First-principles data

Within PET-MAD-S 1.6 (machine-learned potential), ordered Cs0.2Rb0.2Li0.6I in #8 is found to have a bulk modulus K of 12 GPa. Within PBEsol, CuNiRhTi in #47 is found to have a bulk modulus K of 213 GPa. Within PET-OMAD-S+D3(BJ) (machine-learned potential), In4GaAs5 in Imm2 is found to have a bulk modulus K of 60 GPa. Within PBEsol, Ti2Fe3S4 in Cm is found to have a bulk modulus K of 102 GPa. Zn2Au2Pd in #166 was studied in HSE06, where its bulk modulus K equals 132 GPa. Within PET-OMAD-S (machine-learned potential), antiperovskite InLa3N in #221 is found to have a bulk modulus K of 66 GPa. Within PBEsol, CdB2PbO6 in R-3 is found to have a bulk modulus K of 127 GPa. SiBiTe3 in #148 was studied in LDA, where its bulk modulus K equals 28 GPa. Within PBEsol, PtSr2Se in #123 is found to have a bulk modulus K of 47 GPa. ordered HgSe0.6Te0.4 in #160 was studied in MACE-MPA-0 (machine-learned potential), where its bulk modulus K equals 38 GPa. Within PBEsol, YIn2AlN4 in Pm is found to have a bulk modulus K of 141 GPa. Fe2Rh6Al3Ga in I4mm was studied in PET-OMat-S (machine-learned potential), where its bulk modulus K equals 185 GPa. Within PET-OMat-S (machine-learned potential), NiIrSi4 in #123 is found to have a bulk modulus K of 161 GPa. Within Stillinger-Weber (force field), ordered Cd0.5Zn0.5Se0.25Te0.75 in #25 is found to have a bulk modulus K of 52 GPa. Sn4NiPd in #123 was studied in HSE06, where its bulk modulus K equals 93 GPa. Within HISS, SnRhScMg in #216 is found to have a bulk modulus K of 100 GPa.